First-principles data

crystal & symmetry & method & result \\
\hline
monoclinic Cu2Zn5 & C2/c & DFT-r2SCAN & unscreened Drude plasma energy 8.53 eV; lowest principal unscreened plasma frequency 8.08 eV; energy of the lowest plasmon mode 12.29 eV; localized surface plasmon resonance quality factor −ε_1/ε_2 at 633 nm 0.13; percentage of solar radiation absorbed by an opaque slab 24 %; light transmittance τ_v of a 10 nm layer 22 % \\
BiU3N4 & P4/mmm & DFT-r2SCAN & unscreened Drude plasma energy 0.88 eV; lowest principal unscreened plasma frequency 0.46 eV; energy of the lowest plasmon mode 8.70 eV; percentage of solar radiation absorbed by an opaque slab 55 %; light transmittance τ_v of a 10 nm layer 31 %; hyperbolic spectral bandwidth Δ(ħω) 0.00 eV \\
tetragonal Sc2ZrRh5B2 & P4/mbm & DFT-r2SCAN & unscreened Drude plasma energy 3.61 eV; lowest principal unscreened plasma frequency 1.49 eV; energy of the lowest plasmon mode 13.92 eV; percentage of solar radiation absorbed by an opaque slab 46 %; light transmittance τ_v of a 10 nm layer 28 %; hyperbolic spectral bandwidth Δ(ħω) 0.00 eV \\
hexagonal Sc2AsTe & P6_3/mmc & DFT-r2SCAN & unscreened Drude plasma energy 3.27 eV; lowest principal unscreened plasma frequency 1.16 eV; energy of the lowest plasmon mode 16.99 eV; percentage of solar radiation absorbed by an opaque slab 60 %; light transmittance τ_v of a 10 nm layer 43 %; hyperbolic spectral bandwidth Δ(ħω) 0.47 eV \\